First-principles data

Compound	Space group	Theory	Remark	ΔE_mix vs. P3121 BaZnO2 and P3121 BaNiO2 [meV/atom]
barium zinc nickel oxide Ba3ZnNi2O6	C2	OFR2	doubtful: it includes the strain energy of another functional's geometry	10.78